| crystal | symmetry | method | magnetic moment per atom [μB per atom] |
|---|---|---|---|
| LuPd2Sn | Fm-3m, No. 225 | r²SCAN | 0.00 |